DFT results

MgCo₂B₂ in I4/mmm, (001) surface, top layer half a layer of Mg, then B
functional: r²SCAN
Mg surface-atom displacement along the outward normal, referenced to the slab center: -0.21 Å

Y₅Sn₃ in P6₃/mcm, (10-11) surface, top layer Y, then Sn
functional: r²SCAN
Y surface-atom displacement along the outward normal, referenced to the slab center: -0.37 Å

Sr₂ScIrO₆ in C2/m, (20-1) surface, top layer half a layer of Sc, then 2 O
functional: r²SCAN
Sc surface-atom displacement along the outward normal, referenced to the slab center: -0.27 Å

W₃Mo in P4/mmm, (110) surface, top layer half a layer of WMo, then 2 W
functional: r²SCAN
Mo surface-atom displacement along the outward normal, referenced to the slab center: -0.24 Å
W surface-atom displacement along the outward normal, referenced to the slab center: -0.25 Å

aluminium vanadate in I-4, (100) surface, top layer half a layer of O, then O
functional: r²SCAN
O surface-atom displacement along the outward normal, referenced to the slab center: -0.13 Å

YbMn₄Al₈ in I4/mmm, (110) surface, top layer half a layer of Mn, then 2 Al
functional: r²SCAN
Mn surface-atom displacement along the outward normal, referenced to the slab center: 0.10 Å

Sr₄CaTe₅ in I4/mmm, (001) surface, top layer SrTe, then SrTe and CaTe
functional: r2SCAN+rVV10
Sr surface-atom displacement along the outward normal, referenced to the slab center: -0.09 Å
Te surface-atom displacement along the outward normal, referenced to the slab center: 0.05 Å

FeV₂O₄ in I4₁/a, (101) surface, top layer half a layer of V, then Fe
functional: r2SCAN+U
V surface-atom displacement along the outward normal, referenced to the slab center: -0.04 Å

chalcopyrite copper aluminium diselenide, (110) surface, top layer CuAlSe₂, then CuAlSe₂
functional: r²SCAN
Cu surface-atom displacement along the outward normal, referenced to the slab center: -0.58 Å
Al surface-atom displacement along the outward normal, referenced to the slab center: -0.67 Å

BaZrN₂ in P4/nmm, (001) surface, top layer Ba, then N
functional: r²SCAN
Ba surface-atom displacement along the outward normal, referenced to the slab center: 0.05 Å

NbMnP in Pnma, (210) surface, top layer P, then Nb
functional: r²SCAN
P surface-atom displacement along the outward normal, referenced to the slab center: 0.06 Å

Ag₂GeS₃ in Cc, (010) surface, top layer S, then GeS
functional: r²SCAN
S surface-atom displacement along the outward normal, referenced to the slab center: 0.18 Å

ZnGaON in Pca21, (010) surface, ending in ZnO over GaN
functional: r²SCAN
Zn surface-atom displacement along the outward normal, referenced to the slab center: -0.20 Å
O surface-atom displacement along the outward normal, referenced to the slab center: -0.01 Å

Ni₂Pd₅ in I4/mmm, (101) surface, top layer half a layer of Pd, then Pd and Ni
functional: r²SCAN
Pd surface-atom displacement along the outward normal, referenced to the slab center: -0.07 Å

La₄Sb₃ in I-43d, (100) surface, top layer half a layer of Sb, then 2 La
functional: r2SCAN+rVV10
Sb surface-atom displacement along the outward normal, referenced to the slab center: -0.10 Å

CeB₂C in R-3m, (0001) surface, top layer half a layer of Ce, then Ce and B₆C₃
functional: r²SCAN
Ce surface-atom displacement along the outward normal, referenced to the slab center: -0.25 Å